crystal  space group  system  functional  result
LiNb0.125Ta0.875O3  R3c  substitutionally disordered alloy  r2SCAN  average Nb–O bond length 2.00 Å; average Ta–O bond length 1.99 Å
CuAlTeS  Cc  (010) surface, ending in Al over TeS, from the bulk band edges  r2SCAN  E_vac − E_VBM 5.14 eV